Computed values

We ran DD-RSH-CAM on the sodium silver fluoride NaAgF$_{2}$ (space group P2$_{1}$/m) and found that its calculated min. direct gap is 6.118 eV.
We ran PBEsol0 on ScIn2N3 (space group P-3m1) (-1.5% biaxial strain in the (0001) plane) and found that its calculated min. direct gap is 2.929 eV.
When Sb$_{4}$S$_{5}$ (space group P2$_{1}$) (at p = 1 GPa) is calculated with N12-SX, the calculated min. direct gap is 2.067 eV.
We ran PBE0 on pyrite-type SiN$_{2}$ (biaxially strained by -1.2% in the (001) plane) and found that its calculated min. direct gap is 8.133 eV.
We ran GW (G0W0@r2SCAN) on InAl$_{3}$P$_{2}$Sb$_{2}$ (space group P-4m2) (in the InGa$_{3}$P$_{2}$Sb$_{2}$ lattice) and found that its calculated min. direct gap is 1.877 eV.
We ran HSE06 on Rb2PtSe2 (space group Immm) (+2.4% biaxial strain in the (100) plane) and found that its calculated min. direct gap is 2.621 eV, its total energy per atom referenced to zero strain is 5.428 meV/atom and its ⟨σ$_{∥}$⟩ (tension positive) is 1.192 GPa.
We ran rVV10 on rhombohedral Bi2Se3 (space group R-3m) (-1.5% uniaxial strain along [0001]) (remark: doubtful: the gap is so narrow that the bands may be crossed or inverted) and found that its calculated min. direct gap is 0.058 eV. When unstrained Bi2Se3 (tetradymite type, R-3m) is measured, the band gap is 0.28 eV.
We ran LDA on B$_{5}$N$_{2}$P$_{2}$As (space group R3m) (remark: doubtful: the gap is so narrow that the bands may be crossed or inverted) and found that its calculated min. direct gap is 0.889 eV.